Computed values

Task: estimate the r2SCAN with independent particles and HSE06's gap, where absorption reaches 1 per μm result for InGd3O6 (Ia-3) (gap: HSE06, wavelength: 589, thickness: 500) (remark: by direct transitions alone, 0.11 eV above the indirect gap).
Answer: photon energy at which absorption reaches 1 per μm 3.76 eV

Q: What does r2SCAN meta-GGA give for the TiNi2O4(210) surface (Fd-3m) (remark: may be polar)?
A: The surface energy is 1.67 J/m².

Q: What does HSE06 hybrid DFT give for ZnCu2SiS4 (Pmn21)?
A: The calculated least direct gap is 2.68 eV.
As measured, it has a smallest direct gap of 3.32 eV (wurtz-stannite, 300 K).

Task: estimate the r2SCAN+rVV10 result for MgLaSi2 (I41/amd).
Answer: spin polarisation of the current, negative for the minority spin 0.00 %, root-mean-square Fermi velocity 6.13 10⁵ m/s, lowest plasma frequency of any direction 2.08 eV, resistivity times mean free path 34.1 10⁻¹⁶ Ω m², resistivity times mean free path, along the best axis 28.1 10⁻¹⁶ Ω m² and resistivity times mean free path, along the worst axis 59.3 10⁻¹⁶ Ω m²

Q: What does r2SCAN meta-GGA give for the (010) surface of Ni2B (Pnma) (no spin)?
A: The work function is 4.84 eV.

Q: What does rev-vdW-DF2 give for GaCuBa (P63/mmc)?
A: The magnetic moment is 0.00 μB per atom.

Task: estimate the r2SCAN+D4 result for PtSeS (P3m1).
Answer: bulk modulus 45 GPa

Task: estimate the r2SCAN meta-GGA result for Y2Si3 (Imm2).
Answer: shear modulus 46 GPa and Young's modulus 117 GPa